[ωB97M-V/SMD//B3LYP-D4] reaction of Si(OH)F₂-OH with HF in water that breaks the Si-O bond, 3 further explicit waters, etchant at 1 mol/L, associative path (remark: this method missed its lab check; the vibrations don't confirm a saddle): electronic energy of the silicon–oxygen bond cleavage transition state (TS3) referenced to the infinitely separated reactants = -37.9 kJ mol⁻¹
[ωB97M-V/SMD//B3LYP-D4] Si–N bond cleavage by HF together with H₃O⁺ in the silicon nitride cluster model Si(OH)F₂-NHSiH₃ in aqueous solution, 3 further explicit waters, etchant at 1 mol/L, its parts already together, associative path (remark: this method missed its lab check; no saddle was found, so a constrained structure stands in for it): electronic energy of the silicon–nitrogen bond cleavage transition state (TS3) referenced to the infinitely separated reactants = -66.2 kJ mol⁻¹
[ωB97M-V/SMD//B3LYP-D4] the aqueous cleavage of the Si-N bond of Si(NHSiH3)2F-NHSiH3 (a cluster model of silicon nitride) by HF with acetic acid, 3 further explicit waters, etchant at 1 mol/L, its parts already together, associative path (remark: this method missed its lab check): electronic energy of the silicon–nitrogen bond cleavage transition state (TS3) referenced to the infinitely separated reactants = -57.8 kJ mol⁻¹, product complex (PC) electronic energy relative to infinitely separated reactants = -108.5 kJ mol⁻¹